Calculated properties

Crystal	Space group	Theory	Remark	Heat of formation [eV per atom]
Sr4SbBiO	I4mm	mBEEF	-	-1.7
Mg3Zn3S4Se2	P4mm	BEEF-vdW	-	-0.9
AgNiBa2As2	P-6m2	HSE06	doubtful: it includes the strain energy of another functional's geometry	-0.8
GaBiO4	Cmmm	r2SCAN	-	-1.4